NiCuAl in #107 by DFT (LDA) (remark: doubtful: it includes the strain energy of another functional's geometry) -> formation energy from the elements -0.35 eV atom⁻¹
In2Y3Al3N8 in #6 by PET-OMat-S+D3(BJ) (machine-learned potential) -> formation energy from the elements -1.12 eV atom⁻¹